compound	system	functional	remark	C_Q (e²qQ/h) of ¹⁷O [MHz]	asymmetry parameter η of the electric field gradient tensor
a-InGaZnO4 (low density, 5.53 g/cc)	O atom (bonded to 1 In, 1 Ga and 2 Zn; 2.67 Å from the defect) at an O vacancy holding one H (charge +1; as H on metal; the missing O was bonded to 3 In and 1 Zn; nearest metals In at 1.8 Å, In at 2.5 Å, In at 2.8 Å, In at 2.9 Å and Zn at 3.0 Å)	r2SCAN	such values missed their lab check; a learned potential made the glass	3.52	0.57